1. hexagonal Ga₂CaAs₂ in No. 194: r²SCAN dE_g/dP 17.6 meV/GPa, theoretical band gap volume deformation potential -1.09 eV, theoretical direct band gap deformation potential ∂Eg,dir/∂ln V -5.03 eV, K 62.1 GPa
2. orthorhombic FeAgF₄ in No. 53: r2SCAN+U dE_g/dP -53.1 meV/GPa, theoretical band gap volume deformation potential 3.16 eV, theoretical direct band gap deformation potential ∂Eg,dir/∂ln V 3.05 eV, logarithmic derivative of the magnetic moment with respect to volume 0.02, K 59.6 GPa
3. tetragonal LiSi₂B in No. 137: r²SCAN dE_g/dP -3.5 meV/GPa, theoretical band gap volume deformation potential 0.38 eV, theoretical direct band gap deformation potential ∂Eg,dir/∂ln V -0.69 eV, K 109 GPa
4. C15H12BrFN2O4 in P1: r2SCAN+rVV10 dE_g/dP -96.7 meV/GPa, theoretical band gap volume deformation potential 1.23 eV, theoretical direct band gap deformation potential ∂Eg,dir/∂ln V 0.90 eV, K 12.8 GPa
5. tetragonal Nb₂BaK₂O₇ in No. 139: r²SCAN dE_g/dP 9.0 meV/GPa, theoretical band gap volume deformation potential -0.89 eV, theoretical direct band gap deformation potential ∂Eg,dir/∂ln V -0.77 eV, K 98.7 GPa
6. Cu2Nb8O21 in C2/m: r²SCAN dE_g/dP 6.8 meV/GPa, theoretical band gap volume deformation potential -1.54 eV, theoretical direct band gap deformation potential ∂Eg,dir/∂ln V -1.40 eV, K 225 GPa
7. monoclinic CoZnAg₂F₆ in No. 14: r2SCAN+U dE_g/dP -3.0 meV/GPa, theoretical band gap volume deformation potential 0.30 eV, theoretical direct band gap deformation potential ∂Eg,dir/∂ln V 0.30 eV, logarithmic derivative of the magnetic moment with respect to volume 0.00, K 99.3 GPa
8. triclinic C₂₀H₁₄N₄O₄ in No. 2: r2SCAN+rVV10 dE_g/dP -57.8 meV/GPa, theoretical band gap volume deformation potential 0.71 eV, theoretical direct band gap deformation potential ∂Eg,dir/∂ln V 0.53 eV, K 12.3 GPa
9. Sr6YCr(BO3)6 in R-3: r2SCAN+U dE_g/dP 17.2 meV/GPa, theoretical band gap volume deformation potential -1.53 eV, theoretical direct band gap deformation potential ∂Eg,dir/∂ln V -1.39 eV, logarithmic derivative of the magnetic moment with respect to volume 0.07, K 89.0 GPa
10. rhombohedral Ru₄BiCa₃O₁₄ in No. 166: r²SCAN dE_g/dP 6.9 meV/GPa, theoretical band gap volume deformation potential -1.16 eV, theoretical direct band gap deformation potential ∂Eg,dir/∂ln V -1.15 eV, logarithmic derivative of the magnetic moment with respect to volume 0.66, K 170 GPa
11. Y6NiBr10 in P-1: r2SCAN+rVV10 dE_g/dP -91.1 meV/GPa, theoretical band gap volume deformation potential 2.07 eV, theoretical direct band gap deformation potential ∂Eg,dir/∂ln V 2.14 eV, K 22.8 GPa
12. rhombohedral BaCs₂P₂O₆ in No. 166: r²SCAN dE_g/dP 73.0 meV/GPa, theoretical band gap volume deformation potential -4.09 eV, theoretical direct band gap deformation potential ∂Eg,dir/∂ln V -4.18 eV, K 56.0 GPa
13. hexagonal AlCa₃Na₃P₄ in No. 186: r²SCAN dE_g/dP -18.2 meV/GPa, theoretical band gap volume deformation potential 0.82 eV, theoretical direct band gap deformation potential ∂Eg,dir/∂ln V 0.82 eV, K 45.0 GPa
14. triclinic MnFe₃Sb₂P₆O₂₄ in No. 1: r2SCAN+U dE_g/dP 37.7 meV/GPa, theoretical band gap volume deformation potential -1.85 eV, theoretical direct band gap deformation potential ∂Eg,dir/∂ln V -1.63 eV, logarithmic derivative of the magnetic moment with respect to volume 0.01, K 49.2 GPa
15. monoclinic Ga₂Ca₃N₄ in No. 12: r²SCAN dE_g/dP 15.7 meV/GPa, theoretical band gap volume deformation potential -1.70 eV, theoretical direct band gap deformation potential ∂Eg,dir/∂ln V -1.70 eV, K 109 GPa
16. triclinic Zn₃(BO₃)₂ (trizinc diborate) in No. 2: r²SCAN dE_g/dP 51.0 meV/GPa, theoretical band gap volume deformation potential -3.34 eV, theoretical direct band gap deformation potential ∂Eg,dir/∂ln V -3.34 eV, K 65.4 GPa
17. monoclinic RuK₂Br₆ in No. 12: r2SCAN+rVV10 dE_g/dP -27.3 meV/GPa, theoretical band gap volume deformation potential 0.51 eV, theoretical direct band gap deformation potential ∂Eg,dir/∂ln V 0.48 eV, logarithmic derivative of the magnetic moment with respect to volume 0.26, K 18.7 GPa
18. pyrochlore gadolinium digermanate: r²SCAN dE_g/dP 56.0 meV/GPa, theoretical band gap volume deformation potential -11.8 eV, theoretical direct band gap deformation potential ∂Eg,dir/∂ln V -12.7 eV, logarithmic derivative of the magnetic moment with respect to volume 0.03, K 211 GPa
19. tetragonal PtCs₃H₅ in No. 127: r²SCAN dE_g/dP -147 meV/GPa, theoretical band gap volume deformation potential 2.09 eV, theoretical direct band gap deformation potential ∂Eg,dir/∂ln V 1.29 eV, K 14.2 GPa
20. garnet-type calcium scandium germanate: r²SCAN dE_g/dP 35.6 meV/GPa, theoretical band gap volume deformation potential -4.66 eV, theoretical direct band gap deformation potential ∂Eg,dir/∂ln V -4.88 eV, K 131 GPa
21. tetragonal perovskite strontium tantalum oxynitride: r²SCAN dE_g/dP 10.0 meV/GPa, theoretical band gap volume deformation potential -1.92 eV, theoretical direct band gap deformation potential ∂Eg,dir/∂ln V -1.92 eV, K 192 GPa
22. CsK2Sc(PO4)2 in P-3m1: r²SCAN dE_g/dP 24.2 meV/GPa, theoretical band gap volume deformation potential -1.52 eV, theoretical direct band gap deformation potential ∂Eg,dir/∂ln V -2.08 eV, K 62.9 GPa
23. orthorhombic VScF₇ in No. 63: r2SCAN+U dE_g/dP -14.3 meV/GPa, theoretical band gap volume deformation potential 1.24 eV, theoretical direct band gap deformation potential ∂Eg,dir/∂ln V 1.24 eV, logarithmic derivative of the magnetic moment with respect to volume 0.19, K 86.4 GPa
24. α-MnTe in P63/mmc: r²SCAN dE_g/dP -68.1 meV/GPa, theoretical band gap volume deformation potential 3.69 eV, theoretical direct band gap deformation potential ∂Eg,dir/∂ln V 2.42 eV, logarithmic derivative of the magnetic moment with respect to volume 0.25, K 54.2 GPa; vs observed: bulk modulus = 54 GPa